Task: estimate the HSE06 on r2SCAN+rVV10 geometries result for N-doped antipolar Pbca Hf0.5Zr0.5O2 (3.12% of anion sites) with charge-compensating vacancies on 1.56% of the O sites (in-plane lattice fixed to the polar phase's (111) plane at +2% biaxial strain, most stable orientation of this phase, one Hf16Zr16O61N2 special quasirandom structure) (remark: not checked against measurements).
Answer: ΔE vs. polar Pca21 film 2.0 meV per formula unit

Task: estimate the r2SCAN+rVV10 result for a surface Hf atom (bonded to 6 O, and to O of the adsorbate; 1.6 Å below the adsorbate-free surface's top heavy atom) beside the adsorbed product of the step O-H* + O-AlMe(OiPr)* → (O)2Al(OiPr)* + CH4 (earlier: AlMe2(OiPr) monomer binds at O-H and loses Me as CH4) on hydroxylated monoclinic HfO2(-111), with 2.3 terminal OH and 2.3 bridging OH per nm² (coverage 0.76 per nm²) (remark: the product may have lower forms).
Answer: smallest bonded Hf–O distance 2.02 Å, longest Hf-O bond distance 2.23 Å and d(Hf–O_ads) 2.41 Å

Task: estimate the optB88-vdW//rev-vdW-DF2 result for the surface reaction HCOOH_ads → HCO_ads + OH_ads on Rh(111) with a F precoverage of 9.9 × 10¹⁴ atoms/cm² (cell cross-section 1.01 nm^2) (remark: the same calculation in rev-vdW-DF2 missed its lab check on clean surfaces' barriers; the layer rearranges into a higher form than its reference, and a lower one may exist).
Answer: transition-state energy relative to the adsorbed reactant 1.97 eV, reverse activation barrier from the separately adsorbed products 0.84 eV and Ea,app (from the gas-phase reactant) 0.46 eV

Q: What does r2SCAN molecular dynamics give for the recoil ejection of GeF from the surface of initially bare Ge(100), with buckled dimers (p(2×2)), then modified (added HF: 3.1 per nm²) (kick along the outward normal to the group GeF as a whole, which has 3 Ge-Ge bonds to the surface and whose Ge lies 1.66 Å below the highest atom, 1.28 nm² cell at 0 K, one trajectory after a recoil of 6.811 eV)?
A: The ΔE_pot(t = 14.8 fs) is 0.87 eV, the ΔE_pot(t = 29.8 fs) is 2.32 eV, the ΔE_pot(t = 46.3 fs) is 3.27 eV, the ΔE_pot(t = 67.3 fs) is 3.73 eV, the ΔE_pot(t = 89.8 fs) is 3.97 eV and the ΔE_pot(t = 115.3 fs) is 4.39 eV.

Task: estimate the r2SCAN+rVV10 result for the band of the O-H stretch of weakly hydrogen-bonded OH bonded to Si (the higher in wavenumber of 2 such; one mode per cell) at the reacting site before the step Hf-O-H* + TiCl4 → Hf-O-TiCl3* + HCl (earlier: HfCl4 binds at O-H and loses Cl as HCl, then H2O replaces the grafted group's Cl with OH, releasing HCl (three times)) on (101) surface of α-cristobalite SiO2 with 4.9 Q³ silanols/nm² (supercell cross-section 1.6 nm²).
Answer: mean bond length ⟨r⟩ of the stretching bonds 0.964 Å, longitudinal interatomic force constant (Cartesian IFC) of the bond 49.1 eV/Å² and H···O H-bond distance 2.57 Å

Q: What does r2SCAN meta-GGA give for an O atom (bonded to 1 In and 2 Ga; 3.01 Å from the defect) at an O vacancy (charge 0; the missing O was bonded to 1 In, 2 Ga and 1 Zn; nearest metals In at 1.6 Å, Ga at 1.6 Å, Ga at 2.7 Å, Zn at 3.1 Å and Ga at 3.2 Å) in amorphous In-Ga-Zn oxide (In:Ga:Zn = 3:2:1) (remark: not checked against measurements; a learned potential made the glass; the structure isn't a minimum in HSE06; with the core hole its sign may differ)?
A: The initial-state O 1s binding energy relative to the average for oxygen in the defect-free film is 0.28 eV and the O 1s BE shift (initial state only, same atom, defective minus pristine) is -0.02 eV.

Q: What does LC-ωPBE-D3(BJ)/SMD//B3LYP-D4 give for aqueous-phase scission of the silicon–germanium bond in SiH2(GeH3)-GeH3 (a molecular model for SiGe) by the OH⁻ ion (no extra explicit waters, [etchant] = 1 mol/L, by an associative mechanism) (remark: this method missed its lab check; the change with temperature is unreliable; with so few waters the barrier may be far off; ωB97M-V's barriers for Ge and SiGe are far above those from measured etch rates)?
A: The log10 of the per-bond transition state theory rate in s⁻¹ at 80 °C in 1 M etchant is 7.2.

Q: What does r2SCAN with half a core hole give for an O atom (neighbours Ga at 1.89 Å (which has 5 O), Ga at 1.95 Å (6 O), Ga at 2.02 Å (5 O)) in amorphous indium gallium oxide with an atomic In:Ga ratio of 1:5 (sample 8, generated by quenching, no defect introduced, smeared by 1 eV, energy axis anchored to the peak position measured for ZnO) (remark: such values missed their lab check; a learned potential made the glass)?
A: The position of the 5th of 5 absorption peaks at the O K edge is 544.4 eV.

Task: estimate the HSE06 (relaxed in HSE06) result for one Cl atom replacing one O atom in amorphous In-Ga-Zn oxide (In:Ga:Zn atomic ratio 1:3:2) (oxygen position formerly bound to one gallium (1.89 Å) and three zinc atoms (1.99, 1.99, 2.00 Å)) (remark: a learned potential made the glass; not checked against measurements; one site in one model; may include the glass's own relaxation; includes a lasting rearrangement of the glass).
Answer: Fermi level, counted upwards from the conduction band minimum, at which the ion takes two electrons and parts into a neutral O vacancy and a distant ion (charge +1) 0.35 eV

Q: What does r2SCAN+rVV10 give for an isolated Ta adatom at the A-type step (square microfacet) of Au(111) (remark: the adatom is metastable, as it's lower once it enters or rearranges the surface)?
A: The first-neighbour Au distance at the step foot is 2.58 Å, the Bader partial charge at the base of the step is 1.47 e and the absolute value of the Hirshfeld magnetic moment at the step's foot is 0.81 Bohr magnetons.

Task: estimate the HISS result for extra B atom at an interstitial site near the amorphous Al2O3/amorphous InGa3Zn2O8 interface (1.4 Å into the amorphous InGa3Zn2O8 from interface 2, bonded to 4 O at charge +3, bonded to 1 Ga + 2 O at charge +1, Fermi level at the VBM of amorphous InGa3Zn2O8, against α-rhombohedral B) (remark: one site in one model; includes a wider rearrangement of the stack; not converged with the cell's size; an unsure charge correction; its depth differs with its charge; not checked against measurements).
Answer: defect formation energy E_f for q = +3 -12.53 eV

Q: What does r2SCAN meta-GGA give for Mo migration by the interstitial mechanism in HfB2 (space group P6/mmm) (remark: not checked against measurements; may not be converged with the cell's size; a lower path may be missing)?
A: The formation energy of the highest transition state for Mo migration, referenced to bulk Mo is 15.26 eV.

Q: What does r2SCAN with a full core hole give for an O atom (neighbours Ga at 1.80 Å (which has 4 O), Zn at 2.03 Å (4 O), Zn at 2.06 Å (5 O), Zn at 2.14 Å (4 O)) in amorphous Ga-Zn oxide (Ga:Zn = 2:1) (defect-free, quenched sample 2, 1 eV broadening, energy scale calibrated to ZnO's measured peak) (remark: not checked against measurements; a learned potential made the glass)?
A: The O K-edge XAS peak cross-section (1st of 3 peaks) is 1.02 Mb, the O K-edge XAS intensity at the top of peak 2 of 3 (as a cross section) is 0.94 Mb and the maximum cross-section of the 3rd of 3 peaks in the O K-edge absorption spectrum is 0.40 Mb.

Task: estimate the HSE06 on r2SCAN geometries result for an O atom (bonded to 4 In at 2.17 to 2.27 Å) in amorphous In-Ga-Zn oxide (In:Ga:Zn = 3:1:1) (defect-free, quenched sample 6) (remark: such values missed their lab check; a learned potential made the glass).
Answer: C_Q (e²qQ/h) of ¹⁷O -2.42 MHz

Q: What does HSE06 on r2SCAN geometries give for Sn substituting for In at the P core of a 90° Shockley partial in indium monophosphide (InP) (space group F-43m) (Burgers vector 1/6⟨112⟩, line along ⟨110⟩, glide plane (111), core structure: glide set, with the double-period reconstruction, one defect per 16.7 Å of line) (remark: not checked against measurements; includes the potential of a charged line, which depends on the cell)?
A: The core-site defect level (+1/-1) above bulk Ev is 1.00 eV.

Task: estimate the DFT (PBEsol) result for Fe_6/RuAl(110) (clean surface) (minimum-energy configuration found, non-reacted with the surface) (remark: the same calculation in r2SCAN+rVV10 missed its lab check; its magnetic state differs between methods).
Answer: per-atom dissociation energy of the supported cluster into isolated adatoms 0.27 eV, binding energy of one atom to the rest of the adsorbed cluster, relative to an isolated adatom (positive if bound) 0.46 eV, E/atom above the bulk metal 0.64 eV, average binding energy per atom of the supported cluster, free-atom reference (positive = bound) 5.01 eV, fragmentation energy, N → 4 + 2 atoms, both fragments adsorbed 0.90 eV and fragmentation energy, N → 3 + 3 atoms, both fragments adsorbed 1.23 eV

Q: What does rev-vdW-DF2 with HSE06 band edges give for Be_Ga in ordered Ga0.25Al0.75P (space group P-43m) (ordered alloy, chemical potentials referenced to the elemental phases) (remark: not checked against measurements)?
A: The defect formation energy E^f for a mid-gap Fermi level is 0.36 eV and the most stable charge state with the Fermi level at midgap is -1 e.

Task: estimate the optB86b-vdW on r2SCAN geometries result for Fe_i migration in Ta2AlC (space group P6_3/mmc) (remark: not checked against measurements).
Answer: activation energy for migration within the (001) plane 0.40 eV, upper bound on the migration barrier for three-dimensional diffusion 5.61 eV and formation energy of the highest transition state for Fe migration, referenced to bulk Fe 1.91 eV

Task: estimate the DD-PBE0 on HSE06 geometries result for the Al_Sn–Sb_Sn center in rutile tin(IV) oxide (charge +1, spin 1/2, about C1 symmetry, nucleus: Sn with 6 O at 2.06 to 2.10 Å, 4.85 Å from the atom with the most spin) (remark: the isotropic part lacks core polarization).
Answer: isotropic ¹¹⁹Sn hyperfine coupling constant A_iso 14.0 MHz and A_dip(¹¹⁹Sn) (A∥ = A_iso + 2A_dip) -0.72 MHz

Task: estimate the harmonic transition-state theory on r2SCAN+rVV10//rev-vdW-DF2 result for the decomposition of CH4* to CH3* + H* over Al/Co-terminated CoAl(110) in the presence of coadsorbed AlCl (4.4 nm⁻²) (cell cross-section 0.91 nm^2) (remark: the same calculation in rev-vdW-DF2 missed its lab check on clean surfaces' barriers; the slab's lower magnetic state isn't used).
Answer: lg(k_rev/s⁻¹) at 300 °C, site-normalised, unit coverages 2.9 and decadic logarithm of the reactive sticking coefficient at 300 °C in the absence of blocking by the layer -4.6

Task: estimate the DFT (PBEsol) result for migration of the complex of substitutional W and a vacancy on Al sites along the Σ3 (111) symmetric tilt grain boundary about [1-10] in CsCl-structured IrAl (remark: not checked against measurements).
Answer: ΔEm ([1-10]) 2.03 eV, ΔEm ([11-2]) 2.03 eV, migration barrier along the easiest direction, referenced to bulk -1.94 eV and migration barrier in the easiest direction minus the bulk's, plus the segregation energy -2.72 eV

Task: estimate the DFT (PBEsol) result for diffusion of the pair of substitutional Ti and a vacancy on Cu sites along the (211) twin boundary in θ-CuAl2 (remark: not checked against measurements; the defect's lowest form includes an antisite, and might come apart).
Answer: segregation energy of the defect from the CuAl2 lattice interior (negative = trapped at the boundary) -0.91 eV

Q: What does r2SCAN+rVV10 give for Pt_Mo in 2H-molybdenum(IV) selenide (remark: the spin is unsure)?
A: The number of unpaired electrons (q = +1) is 1, the number of unpaired electrons (q = -1) is 1, the number of unpaired electrons (q = -2) is 0.0, the on-site magnetic moment of Pt in the +1 charge state, integrated over the PAW sphere is 0.04 Bohr magnetons and the on-site magnetic moment of Pt in the -1 charge state, integrated over the PAW sphere is 0.05 Bohr magnetons.

Q: What does HSE06-D3(BJ)//r2SCAN+rVV10 give for the etch step (*Ge)2(*GeH)Si(OH) + HF(g) + HF(g) → (*Ge)2(*GeH)SiF + HF(g) + H2O(g) (HF replacing OH, with a second HF as the proton's relay) on (100) surface of Si0.5Ge0.5 whose dimers each carry OH on silicon and H on germanium, on alternate sides of the row (reacting Si: initial d(Si-O) = 1.66 Å, d(Si-Ge) = 2.39, 2.39, 2.46 Å, 1.66 Å bond broken, 1.22 nm² supercell) (remark: not checked against measurements; one random arrangement of the alloy)?
A: The simultaneous adsorption energy of both reactant molecules (below zero when bound) is -1.29 eV.